crystal	symmetry	case	functional	conduction band minimum below the vacuum level [eV]
InOBr	#59	freestanding sheet, 2 monolayers	DFT-LDA	5.29
NaLiGa2Te4	I-4	(100) surface, 10.1 Å film	HSE06@PBE	3.39
TiCs2Cl4Br2(110) surface	#44	12.0 Å thick film	DFT (PBE)	4.39
HfSnO4	P21/m	(010) surface, 3.5 Å film	DFT (PBEsol)	4.94